DFT results

HSE06 gives the (100) surface plane of Ca5Ga2Sb6 (Pbam, orthorhombic) (outermost layer Ca (out of CaGa), subsurface Ga (out of CaGa) and Sb, from the bulk band edges) an electron affinity of 2.2 eV.
r2SCAN gives the (001) surface plane of Bi4Nb2O11 (P-1, triclinic) (outermost layer half a layer of O, subsurface O) a mean tensile surface stress (τ11 + τ22)/2 of 0.7 N/m.
HSE06 gives the H_i defect in LiSi2N3 (Cmc2_1, orthorhombic) an ε(-/+) − Ev of 3.84 eV and an Ec − ε(-/+) of 2.66 eV.
DD-RSH-CAM predicts that the Pd_Sn defect in cassiterite (SnO2) has an ε(+/2+) − Ev of 1.08 eV, an Ec − ε(+/2+) of 3.06 eV, an ε(0/+) − Ev of 1.49 eV, an Ec − ε(0/+) of 2.65 eV, an ε(-/0) − Ev of 3.42 eV and an Ec − ε(-/0) of 0.73 eV.